Simulation summary

## Au₃Pt₃Mn₂ [Pmmm]
MACE-MPA-0 (machine-learned potential) results
volume per atom: 16.2 Å3/atom

## MoW₃Nb [Fmm2], uniaxial [010] strain of +3%, laterally clamped
r²SCAN results
remark: doubtful
energy relative to the unstrained structure: 17.96 meV atom⁻¹

## ZnGeO₃ [R32]
r2SCAN+rVV10 results
computed direct gap E_g,dir: 2.596 eV

## AlMo₂N [P6₃/mmc]
GGA-PBEsol results
D(E) averaged from about 0.2 eV below to about 0.2 eV above E_F: 0.792 states/eV per atom

## SiC [P3m1], +2% uniaxial strain along [1-100], other dimensions held
EV93 results
absorption edge at α = 10 μm⁻¹: 4.771 eV
589 nm reflectivity: 21.57 %
index of refraction at 589 nm: 2.734
extinction coefficient κ (λ = 589 nm): 0.000
index of refraction at 193 nm: 4.038
extinction coefficient κ (λ = 193 nm): 1.752
experiment: unstrained SiC (moissanite): refractive index = 2.65 (single crystal, synthetic gemstone)

## Pd₂PtAl₅ [I4/mmm]
HISS results
bulk elastic modulus: 157 GPa

## BiIn₃Cu₂ [Fmm2]
PET-OMat-S (machine-learned potential) results
remark: without LO-TO splitting
maximum zone-center phonon frequency (no LO-TO splitting): 138 cm⁻¹

## Ni₂Pt₂CoMo₃ [Pmmm]
PET-OMat-S (machine-learned potential) results
enthalpy of formation: -0.11 eV atom⁻¹

## AlGa₃PSb₃ [R3m], biaxial ε_∥ = -0.5%, (0001) plane
DFT-LDA results
D(E) averaged from about 0.2 eV below to about 0.2 eV above E_F: 0.043 states/eV per atom

## Pb2SnTiO6 [Fm-3m]
HSE results
computed direct gap E_g,dir: 3.757 eV

## GaAl6NAs6 [Cm], -2.4% uniaxial strain along [100]
GGA-PBEsol results
remark: doubtful
orientationally averaged effective hole mass (harmonic average): 0.381 mₑ

## HfSnZn₂O₆ [R3]
r²SCAN results
volume per atom: 11.4 Å3/atom